DFT results

Calculations on ordered Ta0.25Nb0.75C (P-6m2) with rSCAN (remark: doubtful) yield a density of states within about 0.2 eV of the Fermi energy of 0.398 states/eV per atom.

With DFT-LDA, we obtain for MnPt2Al (Fm-3m) a density of states within about 0.2 eV of the Fermi energy of 0.528 states/eV per atom, an average Fermi velocity of 5.959 10⁵ m/s, a spin polarisation near the Fermi level of -20.71 % and a largest local spin magnetic moment μ_spin of 3.600 μ_B.

With DFT-LDA, we obtain for TaVCo4 (F-43m) (-2.4% uniaxial strain along [001]) a density of states within about 0.2 eV of the Fermi energy of 1.750 states/eV per atom and a largest local spin magnetic moment μ_spin of 0.002 μ_B.

Calculations on AgGaV2O6 (P4/mmm) with GGA-PBEsol yield a density of states within about 0.2 eV of the Fermi energy of 0.305 states/eV per atom.

Calculations on TiNbSi4 (F222) with PW91 yield a density of states within about 0.2 eV of the Fermi energy of 0.266 states/eV per atom.

With revTPSS, we obtain for WTiSiGe (Pmm2) a density of states within about 0.2 eV of the Fermi energy of 0.417 states/eV per atom.

With GGA-PBEsol, we obtain for Ti2CN (R-3m) a density of states within about 0.2 eV of the Fermi energy of 0.328 states/eV per atom.

With DFT-LDA, we obtain for Th2Ag (I4/mcm) (remark: doubtful) a density of states within about 0.2 eV of the Fermi energy of 1.333 states/eV per atom.